DFT results

r2SCAN+D3(BJ) gives Pt3SSe5 (P3m1) an a-axis lattice constant of 3.697 Å, a unit-cell parameter c of 15.67 Å, a ρ_calc of 9.059 g cm⁻³ and a nearest-neighbor distance averaged over all atoms of 2.489 Å.